HSE06 on r2SCAN geometries run on β-Ga2O3 (C2/m) with Cl on 2.78% of the O sites (1.6×10²¹ cm⁻³), periodic array of neutral dopants, site beside 3 Ga (1 of them tetrahedral), at the undoped r2SCAN lattice, site symmetry m, no spin-orbit coupling (remark: this method missed its lab check) finished: rigid-band optical effective mass of the undoped host along the a axis at the same electron density = 0.482 m0, m_opt,b of the pristine host under rigid-band electron doping to the same carrier concentration = 0.460 m0, rigid-band optical effective mass of the undoped host along c* at the same electron density = 0.457 m0
TASK on r2SCAN geometries run on C2/m β-Ga2O3 with 2.5% Ta substitution on the Ga sublattice (9.5×10²⁰ dopants/cm³), uncharged dopants in a regular array, each next to 6 oxygen atoms, r2SCAN lattice as before doping, SOC ignored (remark: the same calculation in HSE06 missed its lab check) finished: rigid-band optical effective mass of the undoped host along the a axis at the same electron density = 0.456 m0, m_opt,b of the pristine host under rigid-band electron doping to the same carrier concentration = 0.433 m0, rigid-band optical effective mass of the undoped host along c* at the same electron density = 0.427 m0
r2SCAN run on C2/m β-Ga2O3 with 1.67% Cl substitution on the O sublattice (9.5×10²⁰ dopants/cm³), periodic array of neutral dopants, site beside 3 Ga (1 of them tetrahedral), at the undoped r2SCAN lattice, no spin-orbit coupling (remark: the same calculation in HSE06 missed its lab check) finished: rigid-band optical effective mass of the undoped host along the a axis at the same electron density = 0.436 m0, m_opt,b of the pristine host under rigid-band electron doping to the same carrier concentration = 0.424 m0, rigid-band optical effective mass of the undoped host along c* at the same electron density = 0.417 m0
r2SCAN run on β-phase Ga2O3 (C2/m) at a doping level of 3.2×10²¹ cm⁻³ (Ti substituting for 8.33% of the Ga atoms), uncharged dopants in a regular array, each next to 6 oxygen atoms, r2SCAN lattice as before doping, SOC ignored (remark: the same calculation in HSE06 missed its lab check; dopant states pin the Fermi level, so the carrier count is an estimate) finished: rigid-band optical effective mass of the undoped host along the a axis at the same electron density = 0.302 m0, m_opt,b of the pristine host under rigid-band electron doping to the same carrier concentration = 0.302 m0, rigid-band optical effective mass of the undoped host along c* at the same electron density = 0.291 m0
TASK on r2SCAN geometries run on β-phase Ga2O3 (C2/m) at a doping level of 1.6×10²¹ cm⁻³ (Ge substituting for 4.17% of the Ga atoms), periodically repeated neutral dopants, site with 4 O neighbors and point symmetry m, r2SCAN lattice constants of the pristine host, no SOC (remark: the same calculation in HSE06 missed its lab check; another form is close in energy, and other methods may prefer it) finished: rigid-band optical effective mass of the undoped host along the a axis at the same electron density = 0.517 m0, m_opt,b of the pristine host under rigid-band electron doping to the same carrier concentration = 0.482 m0, rigid-band optical effective mass of the undoped host along c* at the same electron density = 0.480 m0
r2SCAN run on β-phase Ga2O3 (C2/m) at a doping level of 3.2×10²¹ cm⁻³ (Cl substituting for 5.56% of the O atoms), periodic array of neutral dopants, site beside 3 Ga (1 of them tetrahedral), at the undoped r2SCAN lattice, no spin-orbit coupling (remark: the same calculation in HSE06 missed its lab check) finished: rigid-band optical effective mass of the undoped host along the a axis at the same electron density = 0.625 m0, m_opt,b of the pristine host under rigid-band electron doping to the same carrier concentration = 0.583 m0, rigid-band optical effective mass of the undoped host along c* at the same electron density = 0.574 m0
r2SCAN run on β-phase Ga2O3 (C2/m) at a doping level of 1.6×10²¹ cm⁻³ (I substituting for 2.78% of the O atoms), periodic array of neutral dopants, site beside 3 Ga (1 of them tetrahedral), at the undoped r2SCAN lattice, no spin-orbit coupling (remark: the same calculation in HSE06 missed its lab check; forms that distort the whole host were lower) finished: rigid-band optical effective mass of the undoped host along the a axis at the same electron density = 0.501 m0, m_opt,b of the pristine host under rigid-band electron doping to the same carrier concentration = 0.479 m0, rigid-band optical effective mass of the undoped host along c* at the same electron density = 0.475 m0
TASK on r2SCAN geometries run on β-phase Ga2O3 (C2/m) at a doping level of 1.6×10²¹ cm⁻³ (Ce substituting for 4.17% of the Ga atoms), periodically repeated neutral dopants, site with 6 O neighbors and point symmetry m, r2SCAN lattice constants of the pristine host, no SOC (remark: the same calculation in HSE06 missed its lab check; dopant states pin the Fermi level, so the carrier count is an estimate) finished: rigid-band optical effective mass of the undoped host along the a axis at the same electron density = 0.351 m0, m_opt,b of the pristine host under rigid-band electron doping to the same carrier concentration = 0.342 m0, rigid-band optical effective mass of the undoped host along c* at the same electron density = 0.331 m0
r2SCAN run on β-phase Ga2O3 (C2/m) at a doping level of 3.2×10²¹ cm⁻³ (Nb substituting for 8.33% of the Ga atoms), periodically repeated neutral dopants, site with 6 O neighbors and point symmetry m, r2SCAN lattice constants of the pristine host, no SOC (remark: the same calculation in HSE06 missed its lab check; dopant states pin the Fermi level, so the carrier count is an estimate) finished: rigid-band optical effective mass of the undoped host along the a axis at the same electron density = 0.389 m0, m_opt,b of the pristine host under rigid-band electron doping to the same carrier concentration = 0.383 m0, rigid-band optical effective mass of the undoped host along c* at the same electron density = 0.373 m0
LAK on r2SCAN geometries run on C2/m β-Ga2O3 with 2.5% W substitution on the Ga sublattice (9.5×10²⁰ dopants/cm³), uncharged dopants in a regular array, each next to 6 oxygen atoms, r2SCAN lattice as before doping, SOC ignored (remark: the same calculation in HSE06 missed its lab check; dopant states pin the Fermi level, so the carrier count is an estimate) finished: rigid-band optical effective mass of the undoped host along the a axis at the same electron density = 0.293 m0, m_opt,b of the pristine host under rigid-band electron doping to the same carrier concentration = 0.293 m0, rigid-band optical effective mass of the undoped host along c* at the same electron density = 0.285 m0
r2SCAN run on β-phase Ga2O3 (C2/m) at a doping level of 1.6×10²¹ cm⁻³ (Si substituting for 4.17% of the Ga atoms), periodically repeated neutral dopants, site with 4 O neighbors and point symmetry m, r2SCAN lattice constants of the pristine host, no SOC (remark: the same calculation in HSE06 missed its lab check) finished: rigid-band optical effective mass of the undoped host along the a axis at the same electron density = 0.501 m0, m_opt,b of the pristine host under rigid-band electron doping to the same carrier concentration = 0.479 m0, rigid-band optical effective mass of the undoped host along c* at the same electron density = 0.475 m0
r2SCAN run on C2/m β-Ga2O3 with 1.67% Ge substitution on the Ga sublattice (6.3×10²⁰ dopants/cm³), periodically repeated neutral dopants, site with 4 O neighbors and point symmetry m, r2SCAN lattice constants of the pristine host, no SOC (remark: the same calculation in HSE06 missed its lab check; another form is close in energy, and other methods may prefer it) finished: rigid-band optical effective mass of the undoped host along the a axis at the same electron density = 0.398 m0, m_opt,b of the pristine host under rigid-band electron doping to the same carrier concentration = 0.391 m0, rigid-band optical effective mass of the undoped host along c* at the same electron density = 0.382 m0
TASK on r2SCAN geometries run on β-Ga2O3 (C2/m) with Si on 2.5% of the Ga sites (9.5×10²⁰ cm⁻³), periodic array of neutral dopants, site beside 4 O, at the undoped r2SCAN lattice, no spin-orbit coupling (remark: the same calculation in HSE06 missed its lab check) finished: rigid-band optical effective mass of the undoped host along the a axis at the same electron density = 0.456 m0, m_opt,b of the pristine host under rigid-band electron doping to the same carrier concentration = 0.433 m0, rigid-band optical effective mass of the undoped host along c* at the same electron density = 0.427 m0
r2SCAN run on C2/m β-Ga2O3 with 2.5% Ge substitution on the Ga sublattice (9.5×10²⁰ dopants/cm³), periodically repeated neutral dopants, site with 4 O neighbors and point symmetry m, r2SCAN lattice constants of the pristine host, no SOC (remark: the same calculation in HSE06 missed its lab check; another form is close in energy, and other methods may prefer it) finished: rigid-band optical effective mass of the undoped host along the a axis at the same electron density = 0.436 m0, m_opt,b of the pristine host under rigid-band electron doping to the same carrier concentration = 0.424 m0, rigid-band optical effective mass of the undoped host along c* at the same electron density = 0.417 m0
TASK on r2SCAN geometries run on C2/m β-Ga2O3 with 1.11% Cl substitution on the O sublattice (6.3×10²⁰ dopants/cm³), periodic array of neutral dopants, site beside 3 Ga (1 of them tetrahedral), at the undoped r2SCAN lattice, no spin-orbit coupling (remark: the same calculation in HSE06 missed its lab check) finished: rigid-band optical effective mass of the undoped host along the a axis at the same electron density = 0.421 m0, m_opt,b of the pristine host under rigid-band electron doping to the same carrier concentration = 0.403 m0, rigid-band optical effective mass of the undoped host along c* at the same electron density = 0.396 m0
HSE06 on r2SCAN geometries run on β-phase Ga2O3 (C2/m) at a doping level of 3.2×10²¹ cm⁻³ (Ge substituting for 8.33% of the Ga atoms), periodically repeated neutral dopants, site with 4 O neighbors and point symmetry m, r2SCAN lattice constants of the pristine host, no SOC (remark: this method missed its lab check; another form is close in energy, and other methods may prefer it) finished: rigid-band optical effective mass of the undoped host along the a axis at the same electron density = 0.591 m0, m_opt,b of the pristine host under rigid-band electron doping to the same carrier concentration = 0.556 m0, rigid-band optical effective mass of the undoped host along c* at the same electron density = 0.546 m0
LAK on r2SCAN geometries run on C2/m β-Ga2O3 with 2.5% Nb substitution on the Ga sublattice (9.5×10²⁰ dopants/cm³), periodically repeated neutral dopants, site with 6 O neighbors and point symmetry m, r2SCAN lattice constants of the pristine host, no SOC (remark: the same calculation in HSE06 missed its lab check; dopant states pin the Fermi level, so the carrier count is an estimate) finished: rigid-band optical effective mass of the undoped host along the a axis at the same electron density = 0.376 m0, m_opt,b of the pristine host under rigid-band electron doping to the same carrier concentration = 0.371 m0, rigid-band optical effective mass of the undoped host along c* at the same electron density = 0.363 m0
TASK on r2SCAN geometries run on C2/m β-Ga2O3 with 1.67% Sn substitution on the Ga sublattice (6.3×10²⁰ dopants/cm³), periodically repeated neutral dopants, site with 6 O neighbors and point symmetry m, r2SCAN lattice constants of the pristine host, no SOC (remark: the same calculation in HSE06 missed its lab check) finished: rigid-band optical effective mass of the undoped host along the a axis at the same electron density = 0.421 m0, m_opt,b of the pristine host under rigid-band electron doping to the same carrier concentration = 0.403 m0, rigid-band optical effective mass of the undoped host along c* at the same electron density = 0.396 m0
TASK on r2SCAN geometries run on C2/m β-Ga2O3 with 2.5% Ce substitution on the Ga sublattice (9.5×10²⁰ dopants/cm³), uncharged dopants in a regular array, each next to 6 oxygen atoms, r2SCAN lattice as before doping, SOC ignored (remark: the same calculation in HSE06 missed its lab check; dopant states pin the Fermi level, so the carrier count is an estimate) finished: rigid-band optical effective mass of the undoped host along the a axis at the same electron density = 0.367 m0, m_opt,b of the pristine host under rigid-band electron doping to the same carrier concentration = 0.356 m0, rigid-band optical effective mass of the undoped host along c* at the same electron density = 0.347 m0
LAK on r2SCAN geometries run on C2/m β-Ga2O3 with 1.67% F substitution on the O sublattice (9.5×10²⁰ dopants/cm³), periodic neutral impurity centers of C_s symmetry, first shell of 3 Ga with 1 in tetrahedral coordination, pristine r2SCAN lattice vectors, non-SOC calculation (remark: the same calculation in HSE06 missed its lab check; another form is close in energy, and other methods may prefer it) finished: rigid-band optical effective mass of the undoped host along the a axis at the same electron density = 0.436 m0, m_opt,b of the pristine host under rigid-band electron doping to the same carrier concentration = 0.425 m0, rigid-band optical effective mass of the undoped host along c* at the same electron density = 0.419 m0